Simulation summary

With PBEsol, we obtain for ScTaO4 (I41md) a C13 of 136.9 GPa, a C33 of 429.4 GPa, a C44 of 96.56 GPa, an isotropic Poisson ratio (VRH) of 0.302, an isotropic aggregate VP of 7.004 km/s and a vt (polycrystal) of 3.728 km/s. With PBEsol+SOC, we obtain for ordered CsNaSe₀.₅Te₀.₅ (P4mm) a formation energy per atom of -1.1 eV per atom. With EV93, we obtain for HgAg₂SiTe₄ (I4̄2m) (remark: doubtful: the gap is so narrow that the bands may be inverted) an effective mass of electrons of 0.05 m_e. With PBEsol, we obtain for ScGa2N3 (Imm2) an effective mass of electrons of 0.30 m_e. Calculations on Hg3SbAs2P3 (P31m) with HSE12s+SOC yield a calculated bandgap of 0.4 eV. With PBEsol, we obtain for MgMnC₂O₆ (R3̄) ((101̄0) in-plane biaxial strain of -1.5%, no out-of-plane cell relaxation) a total magnetic moment per atom of 0.5 μB per atom. With DD-RSH-CAM, we obtain for ordered MgSe₀.₁₂₅S₀.₁₂₅Te₀.₇₅ (Pm) a calculated bandgap of 3.8 eV. Calculations on GaAl₂PAs₂ (I4̄m2) (+1% [001] uniaxial strain) with r2SCAN (remark: without LO-TO splitting) yield a highest phonon wavenumber at q = 0 (without LO–TO splitting) of 423 cm-1. Calculations on HfNb₂S₆ (P3̄1m) with LDA yield a lowest optical phonon frequency at Γ (imaginary shown as negative) of 102.1 cm-1. Calculations on MgTl₂Cl₄ (C2/m) with PBEsol yield a relative permittivity εr (electronic contribution, averaged over directions) of 4.108 and a long-wavelength index of refraction (isotropic average) of 2.027. Calculations on V₂Cu₃ (I4/mmm) (lattice parameters set to V₂Co₃ values) with r2SCAN yield a lowest optical phonon frequency at Γ (imaginary shown as negative) of 140.0 cm-1. Calculations on KBaHgBi (F4̄3m) with WC yield a cell volume per atom of 35 A^3/atom.